Computed values

The (010) surface of GeSi2N4 (P21/m) (7.4 Å film) was studied in LDA, where its IP equals 6.06 eV.
A freestanding sheet of Al3In2GaTe3Se3 was studied in PBEsol, where its computed band gap E_g equals 1.98 eV.
Co2Cu (I4/mmm, tetragonal) was studied in PBE, where its density of states N(E) averaged over approximately E_F ± 0.2 eV equals 0.979 states/eV per atom, its ⟨v_F⟩ equals 3.330 10⁵ m/s, its spin polarization near the Fermi level equals -64.13 % and its highest spin moment of any atom equals 1.616 μB.
Within PET-OMat-S (machine-learned potential), Y2ScAl2InN6 (C2/m, monoclinic) is found to have a shear modulus (VRH average) of 102.3 GPa, a Young's modulus (Voigt–Reuss–Hill average) of 243.6 GPa, a Γ-point frequency of the computational cell's topmost phonon branch of 641.0 cm-1, an energy of mixing ΔE_mix (reference states: Y2Sc3InN6 and Y2Al3InN6, both in space group C2/m) of 46.30 meV atom⁻¹, an isotropic Poisson ratio (VRH) of 0.191 and a speed of sound (longitudinal, polycrystalline) of 6.995 km s⁻¹.
A freestanding sheet of LaYO2I2 (Imma, orthorhombic) (thickness 1 layer) was studied in PBE+D3(BJ), where its CBM depth below vacuum equals 2.76 eV.
Hf2TeSO10 (Pmc21, orthorhombic) was studied in PBE, where its electron effective mass equals 1.04 m0.
Within PBE, B2 LaMg is found to have an isotropic Poisson ratio (VRH) of 0.244, a speed of sound (longitudinal, polycrystalline) of 3.786 km s⁻¹, a transverse wave speed c_T in a polycrystalline solid of 2.204 km s⁻¹ and a Debye temperature from elastic constants of 231.2 K.
Selenium-site bismuth (next to 3 W) in WMoSe2S2 (P3m1, trigonal) (1 of 8 replaced) was studied in PBE (remark: doubtful: it includes the strain energy of another functional's geometry), where its substitution energy equals 2.52 eV.
Within PBEsol, Ga4N3As (Amm2, orthorhombic) is found to have a density of states N(E) averaged over approximately E_F ± 0.4 eV of 0.080 states/eV per atom.
Within PBE+D3(BJ), Hf3TiS8 (P-3m1, trigonal) is found to have a density of 5.625 g/cm3, a mean nearest-neighbour (NN) spacing of 2.480 Å, a unit-cell parameter a of 7.089 Å, a c-axis length of 5.695 Å, a mean separation ⟨d⟩ between hafnium and its 6 closest neighbors of 2.526 Å and a mean separation ⟨d⟩ between titanium and its 6 closest neighbors of 2.448 Å.
Within LDA, PdNi6AgIn4 (Pmm2) is found to have a density of states N(E) averaged over approximately E_F ± 0.4 eV of 0.759 states/eV per atom.
Within PBEsol, ZrNb3C4 (R-3m, rhombohedral) is found to have a unit-cell parameter a of 3.181 Å and a c-axis length of 31.22 Å.
A (100) film of NiSi (about 10 Å thick, with Al for the outermost Si) was studied in LDA, where its mean nearest-neighbour (NN) spacing equals 2.260 Å, its thickness d from the bottommost to the topmost atom equals 9.312 Å and its shortest interatomic distance between a substituted site and the remainder of the film equals 2.316 Å.
W3Mo2 (110) (C2/m, monoclinic) (12.6 Å slab) was studied in PBEsol, where its work function φ equals 4.32 eV.
The neutral gold vacancy in NaAu2 (I41/amd, tetragonal) ((001)-oriented, in-plane biaxial strain of -0.5%, supercell size 24 atoms) was studied in revPBE, where its density of states N(E) averaged over approximately E_F ± 0.4 eV equals 0.268 states/eV per atom.
InGa2Al2Sb2As3 (Cm, monoclinic) was studied in LDA, where its m_h* (harmonic average over directions) equals 0.094 m0 and its energy of mixing ΔE_mix (reference states: InGa2Al2Sb5 and InGa2Al2As5, both in space group Cm) equals 14.18 meV atom⁻¹.
Within LDA, IrCo2NiAl4 (Pmmm, orthorhombic) (remark: doubtful: it includes the strain energy of another functional's geometry) is found to have an E_f of -0.75 eV/atom.
MgZnSnO4 (Imma) was studied in HSE06@PBE, where its computed band gap E_g equals 2.80 eV.
Within PBE, Sn substituting for Al (site 2 of 3) in ReAl6 (Cmcm) (1 in 24) is found to have a density of states N(E) averaged over approximately E_F ± 0.4 eV of 0.265 states/eV per atom.
BiSb3Se2Te4 (R3m, rhombohedral) was studied in vdW-DF-cx (remark: doubtful: it includes the strain energy of another functional's geometry), where its E_f equals -0.21 eV/atom.
Within PBE, TiNb3C2N2 (11-20) (P-6m2, hexagonal) (4.6 Å slab) is found to have a specific surface energy of 2.82 J/m2.
2H-TaS2 (P63/mmc, hexagonal) was studied in PBE+D3(BJ), where its density of states N(E) averaged over approximately E_F ± 0.2 eV equals 0.739 states/eV per atom.
Within PBEsol, Mg2AlInP2O10 (P21, monoclinic) is found to have an E_f of -2.49 eV/atom.
B2NP (11-20) (R3m, rhombohedral) (7.2 Å slab) was studied in r2SCAN, where its mean nearest-neighbour (NN) spacing equals 1.632 Å, its film thickness t from the outermost nuclear positions equals 6.608 Å and its closest atom–atom distance equals 1.476 Å.
Within PBE, Pd4S (100) (P-421c, tetragonal) (5.2 Å slab) is found to have a specific surface energy of 0.87 J/m2.
TiGe3O8 (Immm) was studied in PBE, where its computed band gap E_g equals 1.59 eV.
Within PBEsol, ZrTiC2 (Pmmn, orthorhombic) is found to have a unit-cell parameter a of 3.174 Å, a unit-cell edge length b of 4.513 Å, a c-axis length of 6.340 Å, a density of 5.966 g/cm3, a mean nearest-neighbour (NN) spacing of 2.201 Å and a closest atom–atom distance of 2.170 Å.
wurtzite InSb (10-10) (12.1 Å slab) was studied in HSE06, where its IP equals 4.90 eV. Experiment gives InSb (F-43m) an ionisation energy of 4.77 eV (photothreshold).
Within HSE06@PBE, a sheet of BiSbSeTe2 (R3m) (1 layer) is found to have a computed band gap E_g of 1.12 eV.
Within LDA, NbSiC2 (P63mc) (remark: without LO-TO splitting) is found to have a highest-frequency Γ mode without LO–TO splitting of 718 cm-1.
Within PBE, VCoNiSi6 (I4mm) is found to have a volume of 13.7 Å³/atom.
A neutral Li-on-Na antisite (site 2 of 2) in Na2LiGaAs2 (Cmce) (24-atom cell) was studied in PBE, where its average outward relaxation of the first-neighbor shell around the defect equals -0.022 Å and its maximum change in position of a host atom equals 0.062 Å.